CuTe [P63mc] by r²SCAN+rVV10 => computed band gap 0.00 eV
tetragonal Ag$_{22}$Cu$_{8}$TiTa$_{8}$MoTe$_{36}$Se$_{4}$ [P$\bar{4}$] by r²SCAN+rVV10 => computed band gap 0.57 eV